Calculated properties

* VNa2KSe4 in No. 121: BEEF-vdW CBM effective mass 0.99 mₑ
* Ba7Ca in Fm-3m, neutral Ba vacancy (next to 10 Ba and 2 Ca), 32-atom cell, Ba-rich: vdW-DF2 (remark: doubtful: it includes the strain energy of another functional's geometry) ΔE_f 0.94 eV
* Zn2SrBa in No. 123, neutral O interstitial (O_i), vs. pure elements, 32 atoms/cell: MACE-MPA-0 (machine-learned potential) ΔE_f -3.90 eV
* SnTi2 in No. 139, (001) slab, 9.0 Å thick: vdW-DF2 E_vac − E_F 2.83 eV
* V2AlC MAX phase in P63/mmc, Sb substituting for Al, 1 in 8: rev-vdW-DF2 (remark: doubtful: it includes the strain energy of another functional's geometry) ΔE_sub 0.84 eV
* Ni3RuLa2Si4 in No. 115: HSE06 B_0 134 GPa
* Pd3Na2O4 in No. 71, Fe incorporated on the Pd sublattice (Fe_Pd) (site 2 of 2), 1 out of 12: PBEsol cell parameter a 3.040 Å, cell length b 5.430 Å, cell parameter along the c axis 13.19 Å, ⟨d⟩ from the doped site to its 4 NNs 1.987 Å, per-atom volume change ΔV/V_0 -0.296 %
* Rh6SrGe3Si in No. 187, neutral C interstitial (C_i), vs. pure elements, 33 atoms/cell: HSE06 (remark: doubtful: it includes the strain energy of another functional's geometry) ΔE_f 2.07 eV
* Y4Ge2N in No. 139, (001) slab, 22.6 Å thick: PBEsol E_vac − E_F 2.89 eV
* Cd3Hg2S2Te3 in Cm, (010) surface, 8.8 Å film: r²SCAN average nearest-neighbor distance 2.626 Å, slab thickness between the outermost nuclei 7.568 Å, shortest interatomic contact 2.487 Å
* SnSr2S3 in No. 15, (100) slab, 12.6 Å thick: r²SCAN EA 1.54 eV
* Ti3HfC2N2 in No. 99, (110) slab, 10.9 Å thick: r²SCAN density of electronic states g(E) within roughly 0.2 eV on either side of the Fermi level 0.267 states/eV per atom
* IrCu3Ag2Ni in No. 8: MACE-MPA-0 (machine-learned potential) E_f 0.24 eV/atom
* Rb3As2 in C2/c: HSE06 density of electronic states g(E) within roughly 0.2 eV on either side of the Fermi level 0.912 states/eV per atom
* MgBa2Si2O7 in No. 113, Ge incorporated on the Si sublattice (Ge_Si), 1 out of 8: r²SCAN computed max. energy gap near E_F 5.033 eV, computed energy gap between occupied and unoccupied states 5.033 eV [measured: MgBa2Si2O7 (phase not stated): band gap = 7.44 eV (approximate, host of Eu-doped phosphor, photoluminescence excitation)]
* InGa2AlSb4 in I-42m, B substituting for Al, 1 in 5: LDA (remark: doubtful: it includes the strain energy of another functional's geometry) ΔE_sub 1.62 eV
* Sn2Te5 in No. 12, (010) slab, 8.6 Å thick: WC (remark: doubtful: it includes the strain energy of another functional's geometry) surface energy γ 0.41 J/m^2
* Ir2Mo in No. 63, (001) slab, 10.9 Å thick: LDA (remark: doubtful: it includes the strain energy of another functional's geometry) surface energy γ 3.45 J/m^2
* davemaoite (CaSiO3) in No. 221, Pb incorporated on the Si sublattice (Pb_Si), 1 out of 8: HSE06 computed max. energy gap near E_F 4.082 eV, computed energy gap between occupied and unoccupied states 4.082 eV
* WCa2O5 in No. 5: MACE-MPA-0 (machine-learned potential) arithmetic mean of the Voigt and Reuss shear moduli 25.94 GPa, Young's modulus E in the Hill approximation 70.22 GPa, Poisson's ratio (Hill) 0.353, speed of sound (longitudinal, polycrystalline) 4.990 km s⁻¹, v_t (polycrystal) 2.375 km s⁻¹, θ_D^el 318.8 K
* Ni2CoMgC in No. 123, neutral vacancy on the Co sublattice (V_Co), vs. pure elements, 30 atoms/cell: r²SCAN (remark: doubtful: it includes the strain energy of another functional's geometry) ΔE_f 0.68 eV
* Al2ZnSc2 in No. 127, (100) slab, 6.5 Å thick: LDA (remark: doubtful: it includes the strain energy of another functional's geometry) surface energy γ 1.68 J/m^2
* PtN2 in No. 205, Sc incorporated on the Pt sublattice (Sc_Pt), 1 out of 8: MACE-MPA-0 (machine-learned potential) ΔE_sub -3.64 eV
* PtNi in No. 141, (001) slab, 7.6 Å thick: HSE06 computed band gap E_g 0.00 eV [measured: bulk Pt0.5Ni0.5 (alloy, disordered fcc, Fm-3m): band gap = 0 eV (a metal, no gap)]